Calculated properties

Task: estimate the r²SCAN-D4//ωB97X-D3(BJ) result for the gas-phase ion-pair formation e⁻ + CoI(CO)2 → CoI(CO)⁻ + CO⁺ + e⁻ (remark: not checked against measurements).
Answer: thermodynamic threshold energy at 0 K 13.09 eV

Task: estimate the TASK on r²SCAN geometries result for InGaZnO4 (R3m) with F on 1.56% of the O sites (7.7×10²⁰ cm⁻³) (crystal with Ga and Zn in separate layers, periodic array of neutral dopants, site beside 1 Ga and 3 Zn, at the undoped r2SCAN lattice, site symmetry 3m, no spin-orbit coupling) (remark: not checked against measurements; another form is close in energy, and other methods may prefer it).
Answer: rms electron–impurity matrix element times supercell volume at momentum transfer 0.60 Å⁻¹, 1.09 eV from the band edge 17 eV Å³

Task: estimate the TASK result for Ge substituting for In, with H added, near the a-HfO2/a-In2O3 interface (a-In2O3 side of interface 1, d = 3.1 Å) (remark: one site in one model; the glass itself may hold the carrier; the same calculation in HSE06 missed its lab check).
Answer: (+4/+2) charge transition level above the VBM of amorphous In2O3 0.58 eV

Q: What does transition-state theory on r²SCAN+rVV10 give for the reaction O-H* + MoO2Cl2 → O-MoO2Cl* + HCl at a full inhibitor layer of 3-hexyne (bound by hexyne + H* → C6H11*; 2.7 per nm²), less one molecule per cell, on OH-terminated a-MoO3 (4.1 OH/nm²) as a model for molybdenum native oxide (1.46 nm² slab cell, gas phase at 10 Pa) (remark: not checked against measurements; from a constrained structure, not a true saddle; one patch of a glass that a learned potential made; the products lie above the transition state; with estimated vibrations)?
A: The Arrhenius activation energy of the reaction from the adsorbed state at 400 °C is 0.73 eV, the log10(A / s⁻¹) for the reaction from the adsorbed state at 400 °C is 13.2, the log10 k_fwd (k_fwd in s⁻¹, adsorbed reactant) at 400 °C is 7.8 and the log10 of the reaction probability per surface collision at 400 °C is -5.2.

Task: estimate the DFT (PBEsol) result for MgAl2 (I41/amd, #141) (r2SCAN-relaxed structure).
Answer: average Fermi velocity 11.9 ×10⁵ m/s

Task: estimate the r²SCAN+rVV10 result for the reaction SiCl4(g) → SiCl3* + Cl* (dissociative adsorption) at the two atoms of one dimer (bare Si and bare Si) on 2×1-reconstructed Si(001) with all other surface sites terminated by Cl (A_cell = 2.36 nm²) (remark: this method missed its lab check on barriers).
Answer: activation energy E_a measured from the adsorbed state 0.58 eV, ΔE_TS (vs. separated reactants) 0.09 eV, reverse barrier 2.20 eV and overall kinetic barrier (largest E_later − E_earlier over all pairs of states) 0.58 eV

Q: What does one-shot HSE06 on r²SCAN+rVV10 orbitals and geometries give for a free-standing (001) film of 4 cation layers cut from polar orthorhombic (Pca21) ZrO2 (polar axis c, with 2 H2O taken up on each face per 27 Å² cell, faces named by its polarization as cut) (remark: the same calculation in r2SCAN+rVV10 missed its lab check; the film left that phase as it relaxed, and what it became depends on the search; rough, as the bare film leaves this phase)?
A: The average adsorption energy E_ads per H2O molecule, referenced to the clean slab (negative if favourable) is -1.199 eV.

Q: What does r²SCAN+rVV10 give for the removal of one surface atom as MoCl3(g) on Mo(110), with half a layer of O in threefold hollows (2×1), after adsorbing 10.7 Cl per nm² (1.12 nm² cell) (remark: not checked against measurements; a rebuilt layer, which a real surface needn't reach; an upper bound)?
A: The removal energy of the most easily removed site found, with surface species providing any ligands is 2.15 eV.

Q: What does rev-vdW-DF2 give for the elementary step Al(CH3)I2* → AlI2* + CH3* on Al-terminated γ-phase TiAl(110) (remark: this method missed its lab check)?
A: The activation barrier relative to the adsorbed reactant is 0.28 eV and the E_TS − E(gas-phase reactant) is -1.63 eV.

Q: What does ωB97M-V//ωB97X-D3(BJ) give for Br atom loss from gas-phase TiClBr⁻ to give TiCl⁻ (remark: not checked against measurements; a ground state's spin is unsure; the ion may have a lower form)?
A: The dissociation energy (T = 0 K) is 4.45 eV.

Task: estimate the ωB97M-V//ωB97X-D3(BJ) result for the gas-phase ion-pair formation e⁻ + SnH3(NEt2) → SnH3⁻ + NEt2⁺ (rearranged) + e⁻ (remark: not checked against measurements).
Answer: thermodynamic threshold energy at 0 K 5.73 eV

Q: What does DFT (r2SCAN) give for an O vacancy holding two H in amorphous In-Ga-Zn oxide (In:Ga:Zn = 5:1:6) (mean over sites, Fermi level at the conduction band minimum, against ½O2 and ½H2) (remark: a learned potential made the glass; not checked against measurements; some of its traps are shallow in r2SCAN, and may ionise in a larger cell)?
A: The defect formation energy, q = 0 is 3.51 eV.

Q: What does RPBE-D3//r²SCAN+rVV10 give for AlEt3 adsorbed on fluorinated monoclinic HfO2(-111), with 18.3 F per nm² (coverage 0.76 per nm², intact) (remark: not checked against measurements; partly dissociated, with a bond stretched by over 18%; counts from the monomer, though the vapour can be largely dimers; the surface is metastable, as it has a lower form; a bond of the surface opens)?
A: The adsorption energy E_ads (negative = exothermic) is -0.59 eV.

Task: estimate the LAK on r²SCAN geometries result for a Ga atom (bonded to 4 O; 3.37 Å from the defect) at an O vacancy holding one H (charge -1; as H on metal; the missing O was bonded to 3 Ga; nearest metals Ga at 1.5 Å, Ga at 1.6 Å, Ga at 2.1 Å, Ga at 2.7 Å and Ga at 3.4 Å) in amorphous InGaZnO_x (In/Ga/Zn molar ratio 1/4/1) (remark: such values missed their lab check; a learned potential made the glass; metals trap two of the electrons, and in HSE06 such forms are almost never as stable as charge +1).
Answer: ⁷¹Ga C_Q -17.7 MHz

Q: What does r²SCAN with semicore states give for a Ga atom (bonded to 4 O at 1.80 to 1.89 Å) in amorphous InGaZnO4 (cooled at 3 K/ps) (defect-free, quenched sample 5) (remark: such values missed their lab check; a learned potential made the glass)?
A: The ⁷¹Ga C_Q is 17.5 MHz.

Task: estimate the scalar-relativistic Hartree-Fock result for the helium–manganese neutral-atom pair in isolation (state: lowest found, energy reference: free atoms) (remark: not checked against measurements).
Answer: two-body interaction energy at 0.05 Å separation 10029.8 eV, two-body interaction energy at 0.07 Å separation 6350.3 eV, two-body interaction energy at 0.1 Å separation 3760.6 eV, two-body interaction energy at 0.125 Å separation 2654.5 eV, two-body interaction energy at 0.15 Å separation 1971.1 eV and two-body interaction energy at 0.2 Å separation 1184.5 eV

Q: What does r²SCAN+rVV10 give for Al_3 adsorbed on 4H-SiC(0001) precovered with 1 ML of H (one atop each topmost Si) (prior to any reaction with the substrate) (remark: this method missed its lab check; the flat form isn't level)?
A: The energy of the heaped or upright form less the flat-lying form is -0.02 eV.

Task: estimate the RPBE on rescaled r²SCAN geometries result for a freestanding (110) thin film (t = 1.17 nm) of Ta (tantalum metal) (Im-3m, #229) (thickness 5 ML, temperature 300 K, current direction [001]) (remark: not checked against measurements).
Answer: ballistic electrical conductance per unit transverse length 23.3 G₀/nm, Sharvin conductance per unit cross section G_Sh/A 1.53 ×10¹⁵ S/m², (G_bal/A)/(G_bal/A)_bulk 0.877 and ratio of electrical conductivity to that of the bulk for a common constant relaxation time 0.781

Q: What does PBEsol ΔSCF on r²SCAN+rVV10 geometries give for a C atom (in C2H8N, which has no bond to the surface; bonded to 3 H and N; one of 2 alike) of reacted HNMe2 (turned into C2H8N (with H from the slab, with no bond to the surface)) on TiN(111) with a complete O monolayer at the would-be N positions and 1/3 ML of H bound to O (1.08 nm⁻² coverage) (remark: not checked against measurements; an idealized termination; other products may be lower; the hole is probably overscreened in this small cell; a charge-transfer final state, so the main line may lie higher)?
A: The core-level C 1s binding-energy shift (relative to C bonded to 3 H and N in gaseous HNMe2, after adding the adsorbate-free surface's work function) is -0.20 eV.

Task: estimate the DFT (PBEsol) result for LaRhSi3 (I4mm, #107) (r2SCAN-relaxed structure).
Answer: Sharvin conductance per unit area through the (001) plane 0.380 ×10¹⁵ S/m², Sharvin conductance per unit area through the (100) plane 0.434 ×10¹⁵ S/m², Sharvin conductance per unit area through the (110) plane 0.448 ×10¹⁵ S/m², Sharvin conductance per unit area through the (101) plane 0.442 ×10¹⁵ S/m² and Sharvin conductance per unit area through the (111) plane 0.447 ×10¹⁵ S/m²

Q: What does RPBE-D3(0) on r²SCAN+rVV10 geometries give for a lone Cl2 molecule on substrate-free graphene with a C6 ring vacancy whose 6 perimeter carbon sites are occupied by oxygen (remark: r2SCAN+rVV10 missed its lab check on the few such cases measured; partly strain, at r2SCAN+rVV10's lattice constant)?
A: The relative energy of the membrane-crossing TS (free gas + sheet = 0) is 0.71 eV, the permeation barrier from the physisorbed state is 0.91 eV and the energy needed to climb from the intrapore minimum to the highest point on the way through is 0.245 eV.

Task: estimate the ωB97M-V//r²SCAN+rVV10 result for the reaction Cu* + CNCH3(g) → Cu(CNCH3)* at a top Cu atom (originally bonded to 3 Cl) on (110) surface of CuCl (1.60 nm² slab cell) (remark: not checked against measurements; the whole slab distorted, so it may not be the real surface).
Answer: reaction energy of the ligand's uptake -1.17 eV

Q: What does DFT (r2SCAN) give for the recoil ejection of Cl from the surface of (100) surface of copper, initially bare, with 3.9 chlorine atoms added per square nanometer (outermost surface Cl, 4-fold coordinated to Cu, kicked straight out along the normal, lateral cell area 1.01 nm², 0 K) (remark: this method missed its lab check on differences between elements' cohesive energies)?
A: The vertical dissociation energy for removing a neutral chlorine atom at fixed geometry is 3.51 eV.

Q: What does r²SCAN + transition-state theory with a kT/h prefactor give for an As dangling bond (backed by one Al, one Ga and one In) near the interface of Al2O3 on As-terminated In0.5Ga0.5As(001) (1.1 Å into the In0.5Ga0.5As from interface 1, the upper As-terminated (001) face of In0.5Ga0.5As against Al2O3, total charge 0, reaction: As• + H2 → As-H + H) (remark: one path at one site in one model; the released atom ends up bonded, not free; not checked against measurements)?
A: The log10 of the zero-point-energy-corrected forward reaction frequency in Hz (s⁻¹) at 125 °C is 6.1, the log10 of the zero-point-energy-corrected forward reaction frequency in Hz (s⁻¹) at 400 °C is 9.1, the zero-point-corrected log10 of the reverse reaction rate in s⁻¹ at 125 °C is 1.9 and the zero-point-corrected log10 of the reverse reaction rate in s⁻¹ at 400 °C is 6.6.